Simulation summary

r2SCAN+U run on Sr3Fe2NbO9 (space group P-3m1, No. 164) finished: wavelength of the dip in reflectivity = 680 nm, minimum reflectance of the dip = 12 %
r2SCAN meta-GGA run on CaAg2In (space group P6_3/mmc, No. 194) finished: wavelength of the dip in reflectivity = 520 nm, minimum reflectance of the dip = 42 %
r2SCAN meta-GGA run on YHfRh2 (space group P4/mmm, No. 123) finished: wavelength of the dip in reflectivity = 440 nm, minimum reflectance of the dip = 34 %
r2SCAN meta-GGA run on Ba2CaPd2 (space group Immm, No. 71) finished: wavelength of the dip in reflectivity = 480 nm, minimum reflectance of the dip = 41 %
r2SCAN meta-GGA run on NiCuAl (space group P6_3/mmc, No. 194) finished: wavelength of the dip in reflectivity = 600 nm, minimum reflectance of the dip = 45 %
r2SCAN meta-GGA run on TiRhPtCu (space group F-43m) finished: wavelength of the dip in reflectivity = 630 nm, minimum reflectance of the dip = 46 %
r2SCAN meta-GGA run on LaMgCuGa2 (space group I-4m2, No. 119) finished: wavelength of the dip in reflectivity = 520 nm, minimum reflectance of the dip = 48 %
r2SCAN meta-GGA run on Ca2MgAu2Ga3 (space group Cm, No. 8) finished: wavelength of the dip in reflectivity = 530 nm, minimum reflectance of the dip = 55 %
r2SCAN meta-GGA run on BaAuGa2 (space group Cmcm, No. 63) finished: wavelength of the dip in reflectivity = 420 nm, minimum reflectance of the dip = 45 %
r2SCAN meta-GGA run on YSc2HfRh4 (space group R-3m, No. 166) finished: wavelength of the dip in reflectivity = 420 nm, minimum reflectance of the dip = 31 %
r2SCAN+rVV10 run on Cs3AgSn2Cl9 (space group P-3m1, No. 164) finished: wavelength of the dip in reflectivity = 540 nm, minimum reflectance of the dip = 7 %
r2SCAN meta-GGA run on La2CuAu (space group P2_1/m, No. 11) finished: wavelength of the dip in reflectivity = 410 nm, minimum reflectance of the dip = 36 %
r2SCAN meta-GGA run on Sc2ZnIn2 (space group Amm2, No. 38) finished: wavelength of the dip in reflectivity = 400 nm, minimum reflectance of the dip = 44 %
r2SCAN meta-GGA run on HfPdSb (space group Pnma, No. 62) finished: wavelength of the dip in reflectivity = 440 nm, minimum reflectance of the dip = 44 %
r2SCAN meta-GGA run on La2Ni4Sn3Sb (space group P-4m2, No. 115) finished: wavelength of the dip in reflectivity = 440 nm, minimum reflectance of the dip = 37 %
r2SCAN+rVV10 run on Ba4AsI2Cl (space group P2/m, No. 10) finished: wavelength of the dip in reflectivity = 670 nm, minimum reflectance of the dip = 3 %
r2SCAN meta-GGA run on NiSn2 (space group Fm-3m, No. 225) finished: wavelength of the dip in reflectivity = 410 nm, minimum reflectance of the dip = 48 %
r2SCAN meta-GGA run on YPdSn (space group P-62m, No. 189) finished: wavelength of the dip in reflectivity = 480 nm, minimum reflectance of the dip = 42 %
r2SCAN meta-GGA run on HfNiB4 (space group Pbam) finished: wavelength of the dip in reflectivity = 440 nm, minimum reflectance of the dip = 37 %
r2SCAN meta-GGA run on RuRhZnSi (space group F-43m, No. 216) finished: wavelength of the dip in reflectivity = 710 nm, minimum reflectance of the dip = 41 %
r2SCAN meta-GGA run on AgZn4Al7 (space group P-3m1) finished: wavelength of the dip in reflectivity = 610 nm, minimum reflectance of the dip = 82 %
r2SCAN meta-GGA run on La5Pd5Ag2 (space group C2/m) finished: wavelength of the dip in reflectivity = 480 nm, minimum reflectance of the dip = 41 %
r2SCAN meta-GGA run on YbPdH3 (space group Pm-3m, No. 221) finished: wavelength of the dip in reflectivity = 630 nm, minimum reflectance of the dip = 25 %
r2SCAN meta-GGA run on Ba2AgZn4Ge3 (space group P-4m2, No. 115) finished: wavelength of the dip in reflectivity = 740 nm, minimum reflectance of the dip = 48 %
r2SCAN meta-GGA run on Sc2PdAu (space group Fm-3m, No. 225) finished: wavelength of the dip in reflectivity = 490 nm, minimum reflectance of the dip = 20 %
r2SCAN meta-GGA run on LaCuZn4 (space group P-6m2) finished: wavelength of the dip in reflectivity = 580 nm, minimum reflectance of the dip = 55 %
r2SCAN meta-GGA run on Sc2NiIr (space group Fm-3m, No. 225) finished: wavelength of the dip in reflectivity = 520 nm, minimum reflectance of the dip = 30 %
r2SCAN meta-GGA run on Nb2Ru5Ir (space group Pbam, No. 55) finished: wavelength of the dip in reflectivity = 610 nm, minimum reflectance of the dip = 58 %
r2SCAN meta-GGA run on LaSbP2 (space group Cm) finished: wavelength of the dip in reflectivity = 630 nm, minimum reflectance of the dip = 44 %
r2SCAN meta-GGA run on SrGa3Sn (space group Imm2, No. 44) finished: wavelength of the dip in reflectivity = 650 nm, minimum reflectance of the dip = 58 %
r2SCAN meta-GGA run on Ca3LaSi8 (space group P-4m2, No. 115) finished: wavelength of the dip in reflectivity = 400 nm, minimum reflectance of the dip = 43 %
r2SCAN meta-GGA run on Nb5Ge (space group Cmmm, No. 65) finished: wavelength of the dip in reflectivity = 440 nm, minimum reflectance of the dip = 52 %